DFT results

When the reaction AlH3(N(CH3)3)* → AlH2(N(CH3)3)* + H* on Ru(0001) precovered with 13.8 Al per nm² (simulation cell of 1.02 nm² in the surface plane) is calculated with r²SCAN+rVV10//rev-vdW-DF2 (remark: the same calculation in rev-vdW-DF2 missed its lab check on clean surfaces' barriers; an adsorbed state may be short-lived; the surface itself rearranges; no saddle, as the path falls straight to the products; further bonds break past the saddle; the top lies below the separated reactants or products), the energy of the proposed path's top above the adsorbed reactant is -0.34 eV.

When F at an interstitial site neighboring F at an interstitial site in indium gallium zinc oxide (InGaZnO4) (P2/m, no. 10) (Ga and Zn ordered in rows, charge -2, on the O site with 2 Ga at 1.90 Å and 2 Zn at 1.99 to 2.34 Å, atom: O with 1 Ga at 1.81 Å and 2 Zn at 1.97 to 2.00 Å, part of the defect) is calculated with PBEsol ΔSCF on r²SCAN geometries (remark: such values missed their lab check), the core-level O 1s binding-energy shift (relative to the mean over O's sites in the perfect crystal) is -1.82 eV.

When an In atom (neighbours O at 2.09, 2.14 and 2.15 Å; nearest metal Ga at 2.95 Å; 1.79 Å from the defect) with the most spin in its sphere at an O vacancy holding one H (charge 0; as H on metal; the missing O was bonded to 2 In and 1 Ga; nearest metals Ga at 1.6 Å, In at 1.8 Å, In at 3.2 Å, Ga at 3.2 Å and Zn at 3.5 Å) in amorphous InGaZnO_x (In/Ga/Zn molar ratio 2/1/2) is calculated with HSE06 on r²SCAN geometries (remark: not checked against measurements; a learned potential made the glass; this method's Ga and In couplings were 30 to 70% too small in two measured radicals; the isotropic part lacks core polarization; this form is never the stable one in HSE06), the isotropic ¹¹⁵In hyperfine coupling is 5637 MHz, the principal ¹¹⁵In hyperfine value (smallest in size) is 5530 MHz, the principal ¹¹⁵In hyperfine value (middle in size) is 5535 MHz and the principal ¹¹⁵In hyperfine value (largest in size) is 5845 MHz.

We ran PBE0-D3(BJ) on the gas-phase reaction Al(acac)Cl2 → Al(acac)Cl + Cl (acac: acetylacetonate) (remark: not checked against measurements) and found that its reaction enthalpy at 298 K is 513.2 kJ/mol and its reaction entropy at 298 K and 1 bar is 134 J/(mol K).

When 2H-phase WS2 (P63/mmc) with 1% P-for-S substitution (dopant concentration 3.7×10²⁰ cm⁻³) (neutral dopants periodically arranged in the layered bulk, cell fixed to the undoped r2SCAN+rVV10 one, spin-orbit interaction omitted) is calculated with TASK on r²SCAN+rVV10 geometries (remark: not checked against measurements), the Fermi level below the valence band edge (undoped host with as many holes in jellium) is 0.279 eV.

When the elementary step CH3NCH2CHN(CH2)CH3* → CH3N(CH2)CHCHNCH3* + H* at the Co/Si-terminated (100) surface of CoSi is calculated with rev-vdW-DF2 (remark: not checked against measurements), the reaction energy (each species adsorbed separately) is -0.01 eV.

We ran ωB97M-V//r²SCAN+rVV10 on the reaction [C4H12NSi]* + Mo(C6H6)2 → [C4H12NSi]Mo(C6H6)* + C6H6 at a full inhibitor layer of bis(dimethylamino)dimethylsilane (bound by SiMe2(NMe2)2 + H* → SiC4H12N* + C2H7N; 2.1 per nm²) on a-SiO2 with an OH site density of 4.1 sites/nm² (lateral cell area: 1.45 nm²) (remark: not checked against measurements; from a constrained structure, not a true saddle; one patch of a glass that a learned potential made; the slab has a lower form) and found that its activation barrier (from the adsorbed state) is 1.78 eV.

We ran DFT-r2SCAN on an O atom (bonded to 2 In, 1 Ga and 1 Zn; 3.74 Å from the defect) at interstitial H (charge +1; as a hydroxyl; nearest metals Ga at 2.4 Å, Zn at 2.5 Å, In at 2.5 Å, Zn at 2.7 Å and In at 2.7 Å) in amorphous InGaZnO_x (In/Ga/Zn molar ratio 4/2/3) (remark: such values missed their lab check; a learned potential made the glass; the sign means little, as η is near 1) and found that its quadrupole coupling C_Q of ¹⁷O is -2.27 MHz and its field-gradient asymmetry η is 0.90.

We ran r²SCAN+rVV10 on a Ru atom (in O4Ru; bonded to 4 O, and to Si of the surface) of reacted RuO4 (split into Ru (on Si) and 4 × O (on Si)) on Si(100)-(2×1), with one Cl on each dimer atom (coverage 0.85 per nm²) (remark: other products may be lower) and found that its shortest bond length Ru-O is 2.17 Å, its longest bond length Ru-O is 2.26 Å, its bond length Ru-Si (to the surface) is 2.42 Å and its height above the adsorbate-free surface's top heavy atom is -2.1 Å.

We ran transition-state theory on optB88-vdW//r²SCAN+rVV10 on the reaction N-H* + MoCl5 → N-MoCl4* + HCl at a full inhibitor layer of acetylacetone (enol) (bound by Hacac + NH2* → C5H7O2* + NH3; 3.4 per nm²) on a-Si3N4 with 4.3 NH2/nm² and 4.3 NH/nm² (lateral cell area 1.16 nm², under 10 Pa of gas) (remark: not checked against measurements; from a constrained structure, not a true saddle; its edge-sharing tetrahedra may be unusually reactive; one patch of a glass that a learned potential made; the slab has a lower form; with estimated vibrations) and found that its log10 of the rate constant of the reaction from the adsorbed state in s⁻¹ (400 °C) is -34.1.

When tetrakis(tert-butoxo)hafnium adsorbed on a full inhibitor layer of aniline (bound by aniline + OH* → C6H6N* + H2O; 4.2 per nm²), less one molecule per cell, on amorphous HfO2 with 6.7 OH per nm² (1.19 nm² cell) is calculated with transition-state theory on HSE06-D3(BJ)//r²SCAN+rVV10 (remark: not checked against measurements; crowded by its periodic images; one patch of a glass that a learned potential made; with estimated vibrations), the Arrhenius activation energy of molecular desorption (250 °C) is 1.09 eV, the log10 of the rate constant of molecular desorption in s⁻¹ (150 °C) is 7.9, the log10 of the rate constant of molecular desorption in s⁻¹ (250 °C) is 10.4 and the log10 of the rate constant of molecular desorption in s⁻¹ (350 °C) is 12.0.

When Ga-site Hf in alpha-Ga2O3 (charge state +1, free-carrier scattering neglected, directionally averaged) is calculated with PBEsol (partly with r²SCAN force constants) + T-matrix and Boltzmann transport (remark: the same calculation in r2SCAN missed its lab check on dopants that give free carriers; the defect's scattering is probably a little low), the threshold defect concentration (lowering the lattice thermal conductivity at 300 K by 10%) is 5.3e+19 cm⁻³.

When the reaction Si-CH3 + H2O → Si-OH + CH4 of one molecule with one Si-CH3 bond in Si36N22C28H54 model of a-SiCN:H at 39 at% H (for one 1.85 Å Si–C bond selected for low product energy, attacked Si coordinated by 2 N and 2 C, leaving C by 3 H and 1 Si, at 108°, 110° and 114° to the breaking bond) is calculated with PBE0-D3(BJ) on r²SCAN+rVV10 geometries (remark: barely checked against measurements; the glass is a bond-switching model; probably about 0.2 eV too low, to judge by coupled cluster on molecules), the transition-state energy (relative to the free gas and the empty glass) is 2.58 eV and the activation barrier (from the molecule's lowest state beside the bond) is 2.98 eV.

We ran PBEsol ΔSCF on r²SCAN+rVV10 geometries on an O atom (bonded to Ru, and to 3 Cu of the surface; one of 3 alike) of intact adsorbed RuO4 on pristine Cu(111) (at a coverage of 1.14/nm²) (remark: not checked against measurements) and found that its core-level O 1s binding-energy shift (relative to O bonded to Ru in gaseous RuO4, after adding the adsorbate-free surface's work function) is -4.46 eV.

We ran TASK on r²SCAN geometries on Ta-doped SnO2 (P42/mnm, 6.25% of Sn sites substituted, 1.7×10²¹ cm⁻³) (non-SOC calculation, ordered array of neutral impurities, host at its undoped r2SCAN lattice constants) (remark: not checked against measurements; one dopant per cell can't show mixed charge states; dopant states pin the Fermi level, so the carrier count is an estimate) and found that its number of free electrons per dopant is 0.74.

When gaseous MoF2⁺ (cation of: molybdenum difluoride) is calculated with ωB97M-V//ωB97X-D3(BJ), the ground-state spin multiplicity is 4.

We ran harmonic transition-state theory on RPBE//rev-vdW-DF2 on SiClOH(ads) → SiOH(ads) + Cl(ads) on Si-terminated Mo3Si(110) and found that its log10 of the forward rate constant in s⁻¹ (200 °C) is 9.1, its log10 of the forward rate constant in s⁻¹ (300 °C) is 9.9, its log10 of the forward rate constant in s⁻¹ (400 °C) is 10.4 and its log10 of the backward rate constant in s⁻¹ (300 °C, per site at unit coverages) is 9.8.

We ran rev-vdW-DF2 on B20 AlPt (remark: not checked against measurements) and found that its harmonic free energy of formation at 200 °C is -1.020 eV/atom, its harmonic free energy of formation at 300 °C is -1.016 eV/atom and its harmonic free energy of formation at 400 °C is -1.013 eV/atom.

When a F-site vacancy in fluorite CaF2 (lowest formation energy configuration for each q) is calculated with DD-r²SCAN (remark: not checked against measurements), the relaxation volume (charge -1, Fermi level at the valence band top) is 9.1 Å³, the relaxation volume (charge -1, Fermi level at the conduction band bottom) is -2.3 Å³, the slope of the formation energy with tensile biaxial strain in the (001) plane (charge -1, Fermi level at the valence band top) is -77 meV/% and the slope of the formation energy with tensile strain under uniaxial stress along [110] (charge -1, Fermi level at the valence band top) is -21 meV/%.

We ran DFT-r2SCAN on the (118)[1-10] symmetric tilt GB in C11b-structured WSi2 (remark: not checked against measurements) and found that its work of separation is 3.17 J/m².

We ran BEEF-vdW on rescaled rev-vdW-DF2 geometries on substitutional Cl at the Al site 2.2 Å below the Al/Rh-terminated RhAl(110) surface (remark: the same calculation in rev-vdW-DF2 missed its lab check on pure metals) and found that its substitution energy (Cl taken from gaseous HCl minus ½ H2, Al returned to solid Al) is 5.62 eV and its segregation energy (from the like site 4.3 Å deep, negative if this site is favored) is -0.40 eV.

We ran scalar-relativistic r²SCAN on an isolated B⁰–Co⁰ atom pair (lowest-energy state found, separate α and β spatial orbitals) and found that its net number of unpaired spins (0.35 Å apart) is 0.00, its net number of unpaired spins (0.4 Å apart) is 2, its net number of unpaired spins (0.45 Å apart) is 2, its net number of unpaired spins (0.5 Å apart) is 2, its net number of unpaired spins (0.6 Å apart) is 2 and its net number of unpaired spins (0.8 Å apart) is 0.00.

When the aqueous cleavage of the Si-N bond of Si(NH2)(OH)2-NH2 (a cluster model of silicon nitride) by HF with H3O⁺ (3 further explicit waters, etchant at 1 mol/L, its parts already together, associative path) is calculated with r²SCAN-D4/SMD//B3LYP-D4 (remark: this method missed its lab check), the Gibbs energy of the third intermediate relative to the separated reactants (adduct, 25 °C) is -103.0 kJ/mol, the Gibbs energy of the fourth transition state relative to the separated reactants (Si-O breaks, 25 °C) is -89.6 kJ/mol, the Gibbs energy of the fourth intermediate relative to the separated reactants (adduct, 25 °C) is -117.6 kJ/mol, the Gibbs energy of the fifth transition state relative to the separated reactants (Si-N breaks and H transfer, 25 °C) is -67.1 kJ/mol and the Gibbs energy of the product complex relative to the separated reactants (25 °C) is -155.6 kJ/mol.

We ran HSE06 on r²SCAN geometries on a Zn atom (bonded to 5 O; 3.96 Å from the defect) at interstitial H (charge +1; as a hydroxyl; nearest metals Zn at 2.5 Å, Zn at 2.5 Å, Zn at 2.5 Å, Zn at 2.6 Å and Zn at 2.7 Å) in amorphous oxide of In and Zn in the atomic ratio 1:5 (remark: such values missed their lab check; a learned potential made the glass) and found that its quadrupole coupling C_Q of ⁶⁷Zn is 17.7 MHz.